{"compound": "ordered Sn0.5Ge0.5Se2", "space_group": "C2/m, No. 12", "system": "-1.5% biaxial strain in the (100) plane", "method": "PET-OMAD-S+D3(BJ) (machine-learned potential)", "atomic volume [Å^3/atom]": 21.8}